Simulation summary

A surface Cu atom (bonded to 8 Cu, and to C of the adsorbate; 0.1 Å above the adsorbate-free surface's top heavy atom; one of 2 alike) beside reacted MgCp2 (split into C5H5Mg (on Cu) and C5H5 (on Cu)) on bare Cu(100) (coverage 0.99 per nm²) was studied in r2SCAN ΔSCF on r2SCAN+rVV10 geometries (remark: its lab check passed, but had no case like this; other products may be lower), where its E_B(Cu 2p3/2) (E_F = 0, calibrated to one experimental line) equals 932.66 eV, its copper 2p3/2 core-electron binding energy shift (ΔCEBE) from the same level in the substrate equals -0.15 eV, its initial-state Cu 2p3/2 chemical shift referenced to the substrate signal equals -0.31 eV and its final-state component of the Cu 2p3/2 CLS (referenced to the substrate line) equals 0.16 eV.